First-principles data

* monoclinic GaIn4Sb2As3 [Cm, No. 8], +0.5% biaxial strain parallel to (100): GAM strain energy Es 0.350 meV per atom, mean in-plane stress (negative in compression) 0.404 GPa
* monoclinic NbLuSe4 [C2/c, No. 15], +1% (001) biaxial strain, out-of-plane dimension fixed: r2SCAN strain energy Es 1.671 meV per atom, mean in-plane stress (negative in compression) 1.282 GPa